Computed values

| formula | symmetry | functional | bulk elastic modulus [GPa] |
|---|---|---|---|
| Hf1 Ir4 Ti1 Zn2 | P4/mmm | DFT-PBEsol | 243 |